Simulation summary

Calculations on Sr3Rh7Cu2 in #166 (at 2.5 GPa) with r2SCAN+D3(BJ) yield an electronic DOS in a window of about ±0.4 eV centered on the Fermi energy of 1.016 states/eV per atom.
With DFT-PBEsol, we obtain for Hf5Ti3Ta6 in Pm (on the lattice of Hf5Ti3Mo6) an electronic DOS in a window of about ±0.4 eV centered on the Fermi energy of 1.300 states/eV per atom.
Calculations on NbV4Rh in #216 (+1.5% strain applied along the [001] axis) with DFT-HSE06 yield an atomic volume of 14 Å³/atom.
With DFT-PBEsol, we obtain for In3Ga4Sb3As4 in R3m (-3% biaxial strain in the (10-10) plane) an atomic volume of 27 Å³/atom.